Calculated properties

When transfer of H from adsorbed Ir(Me-amd)(CO)$_{2}$ to the surface, giving Ir(CH$_{3}$NC(CH$_{3}$)NCH$_{2}$)(CO)$_{2}$* and H*, on Ir(111) carrying 6.2 CH$_{3}$ per nm² (1.61 nm² cell, Me-amd: N,N'-dimethylacetamidinate) is calculated with rev-vdW-DF2 (remark: this method missed its lab check on clean surfaces' barriers), the activation energy from the adsorbed reactant is 0.85 eV, the saddle-point energy with respect to the gaseous reactant is -0.94 eV and the transition-state energy relative to that on the clean surface, both referenced to the gas phase is 1.98 eV.
When the cleavage of surface-bound AlCl into adsorbed Al and Cl atoms on the Al-terminated (100) facet of NiAl is calculated with RPBE//rev-vdW-DF2, the activation energy from the adsorbed reactant is 0.78 eV and the saddle-point energy with respect to the gaseous reactant is -1.69 eV.
When adsorbed CH$_{3}$C(CH$_{2}$)NH$_{2}$ → adsorbed CH$_{3}$C(CH)NH$_{2}$ + adsorbed H on θ-CuAl$_{2}$(101) with Al/Cu termination is calculated with RPBE//rev-vdW-DF2, the activation energy from the adsorbed reactant is 1.17 eV and the saddle-point energy with respect to the gaseous reactant is 0.94 eV.
We ran optB88-vdW//rev-vdW-DF2 on the reaction H2* → 2 H* on Si-terminated IrSi(011) (axes b < a < c) precovered with 7.6 Si per nm² (1.57 nm² cell) (remark: the same calculation in rev-vdW-DF2 missed its lab check on clean surfaces' barriers) and found that its activation energy from the adsorbed reactant is 0.39 eV, its transition-state energy relative to the separately adsorbed products is 1.36 eV and its saddle-point energy with respect to the gaseous reactant is 0.30 eV.